Simulation summary

crystal & symmetry & theory & result \\
\hline
Au5Ca6Ge & Cmmm & r²SCAN & mean Bader basin volume (Ca) 13.8 Å³; mean Bader basin volume (Au) 33.2 Å³; mean Bader basin volume (Ge) 33.8 Å³ \\
C12H8MnN2Se3Sn & P-1 & r²SCAN+rVV10 & electron density of states mass 7.2 m_e; effective density of conduction states at 300 K 4.9e+20 per cm³; distance to the next conduction band of its spin 0.13 eV; hole mass 30 m_e; hole density of states mass 10 m_e; effective density of valence states at 300 K 7.9e+20 per cm³ \\
MgPt2Al & Fm-3m & r²SCAN & states at the Fermi level 0.37 per eV per atom \\
Zn4Cu5V & P4/mmm & r²SCAN & bulk modulus 136 GPa \\
211 MAX phase AlV2C & - & r²SCAN & field gradient Vzz (V) 1.67 ×10²¹ V/m²; field gradient's asymmetry (V) 0.00; quadrupole coupling size (V) 2.09 MHz; highest NQR line (V) 0.449 MHz; field gradient Vzz (Al) -3.43 ×10²¹ V/m²; field gradient's asymmetry (Al) 0.00 \\
CdAg2SiSe2S2 & Fmm2 & r²SCAN & shear modulus 15.6 GPa; Young's modulus 43.0 GPa; Poisson ratio 0.38; density 5.01 g/cm³; hydrostatic bulk modulus 58.3 GPa; universal anisotropy index 0.58 \\
AlIn2Au5 & Cm & r²SCAN & density 13.1 g/cm³ \\
KNiAsO4 & R-3 & r²SCAN+U & shear modulus 31.3 GPa; Young's modulus 81.6 GPa; Poisson ratio 0.30; density 3.81 g/cm³; hydrostatic bulk modulus 68.7 GPa; universal anisotropy index 0.95 \\
InNi2Y6 & Immm & r²SCAN & permittivity at 633 nm (ε1) -5.1; permittivity at 633 nm (ε2) 17 \\
NbVPd2 & P4/mmm & r²SCAN & resistivity times mean free path along worst axis 8.91 ×10⁻¹⁶ Ω m² \\
GaPt2YGe & P4/nmm & r²SCAN & resistivity times mean free path along worst axis 86.6 ×10⁻¹⁶ Ω m² \\
Mg2TlCs2Br7 & I4/mmm & r²SCAN+rVV10 shifted to the HSE06 gap & onset of direct absorption at 1 per μm 4.99 eV; calculated onset above band gap 0.49 eV; onset of direct absorption at 10 per μm 5.44 eV; direct absorption at 589 nm 0.00 per μm; efficiency of an ideal solar cell 0.5 μm thick by direct absorption 0.0 % \\